Simulation summary

1. H at the Σ5 (001) twist boundary in body-centred cubic Mo, solute coverage of one atom per 0.99 nm²: r2SCAN meta-GGA (remark: this method missed its lab check) minimum segregation energy over all sites, relative to an interstitial site in bulk Mo (negative if bound) -0.91 eV